First-principles data

a (0001)-oriented MgGeTeO6 surface (P-31c) was studied in r2SCAN meta-GGA, where its H adsorption energy at an anion site equals 0.40 eV.
The (001) surface of Ba2V3O9 (P21) (on: anion, u: V 3) was studied in r2SCAN+U with 3 eV on V, where its H adsorption energy at an anion site equals -1.22 eV.
Within r2SCAN+U with 3 eV on V, the (011) facet of aluminum vanadium oxide Al2VO5 (Cmcm) (on: anion, u: V 3) is found to have a H adsorption energy at an anion site of -1.79 eV.
Within r2SCAN+U, the (01-12) facet of ahrensite (iron orthosilicate) is found to have a H adsorption energy at an anion site of 0.56 eV.
Within r2SCAN meta-GGA, the (100) surface of Ba2VSi2O8 (P4bm) (on: anion) is found to have a H adsorption energy at an anion site of -0.44 eV.
Within r2SCAN+U, the (100) surface of YTi2O5 (Pmn21) is found to have a H adsorption energy at an anion site of 0.27 eV.
Within r2SCAN+U, the (10-12) facet of calcium vanadium oxide Ca2VO3 (P-3m1) is found to have a H adsorption energy at an anion site of 1.18 eV.
The (010) surface of HfVO4 (C2/m) was studied in r2SCAN+U, where its H adsorption energy at an anion site equals -0.74 eV.
Within r2SCAN+U, the (001) facet of yttrium molybdenum oxide Y2MoO5 (Pnma) is found to have a H adsorption energy at an anion site of -0.87 eV.
a (010)-oriented strontium orthoplumbate surface (Pbam) (on: anion) was studied in r2SCAN meta-GGA, where its H adsorption energy at an anion site equals -1.82 eV.
Within r2SCAN meta-GGA, a (100)-oriented tetragonal calcium titanate surface (I4/mcm) is found to have a H adsorption energy at an anion site of 0.24 eV.
The (012) surface of BaTa6O16 (Amm2) (on: anion) was studied in r2SCAN meta-GGA, where its H adsorption energy at an anion site equals -0.22 eV.
a (120)-oriented Magnéli phase tetravanadium heptoxide surface (on: anion, u: V 3) was studied in r2SCAN+U with 3 eV on V, where its H adsorption energy at an anion site equals -1.30 eV.
Within r2SCAN meta-GGA, the (10-1) surface of CaLaMgTaO6 (Pc) (on: anion) is found to have a H adsorption energy at an anion site of 0.18 eV.
Within r2SCAN meta-GGA, the (01-12) surface of Ba4ZrRu3O12 (R-3m) is found to have a H adsorption energy at an anion site of -0.69 eV.
a (2-1-16)-oriented Zn2CoTeO6 surface (R3) (on: anion) was studied in r2SCAN+U, where its H adsorption energy at an anion site equals -1.58 eV.